GGA-PBE run on AlLaH6 (11-20) surface in R-3m, #166, 16.1-Å-thick slab finished: electron affinity χ = 3.12 eV
HSE06@PBE run on AlGaO3 (11-20) surface in R-3, #148, 9.9-Å-thick slab finished: electron affinity χ = 4.53 eV
GGA-PBEsol run on InSb, (10-10) film, about 12 Å thick finished: electron affinity χ = 4.00 eV
r2SCAN+D3(BJ) run on ThTe2I2 in C2/m, sheet, 2 layers finished: electron affinity χ = 4.26 eV
r2SCAN meta-GGA run on příbramite (copper antimony diselenide), (010) surface, 4.0-Å-thick slab finished: electron affinity χ = 4.33 eV; vs measured: CuSbSe2 (Pnma): electron affinity = 3.84 eV (hydrazine solution-processed film, from valence band edge plus gap)
HSE06@PBE run on Al2O3 (aluminium oxide) in Pnnm, #58, (010) surface, 14.6-Å-thick slab finished: electron affinity χ = 3.87 eV; vs measured: Al2O3 (phase not stated): electron affinity = 1.35 eV
GGA-PBE run on Pb2SSe (11-20) surface in R-3m, #166, 4.3-Å-thick slab finished: electron affinity χ = 3.14 eV
DFT-LDA run on AlTaO4 in P2/c, (001) surface, 9.8 Å film finished: electron affinity χ = 4.14 eV
GGA-PBE run on LuLaS3 (100) surface in P2_1/m, #11, 13.7-Å-thick slab finished: electron affinity χ = 3.39 eV
GGA-PBE run on Zn5S2Se2Te in R3m, (11-20) surface, 4.0 Å film finished: electron affinity χ = 2.42 eV
DFT-LDA run on zincblende SiGe (110) surface, hydrogen-terminated film, 11.8 Å thick finished: electron affinity χ = 3.70 eV
GGA-PBE run on GaBaLiP2 (100) surface in I-4m2, #119, 7.9-Å-thick slab finished: electron affinity χ = 3.67 eV
GGA-PBEsol run on ZrSe2, sheet finished: electron affinity χ = 5.20 eV
rev-vdW-DF2 run on Pt2SnS2Se4 in C2, #5, two-dimensional crystal, 1-layer finished: electron affinity χ = 4.52 eV
r2SCAN meta-GGA run on AlN (aluminium nitride), two-dimensional crystal finished: electron affinity χ = 2.09 eV
GGA-PBE run on Ge2SiC (11-20) surface in R3m, #160, 3.5-Å-thick slab finished: electron affinity χ = 4.13 eV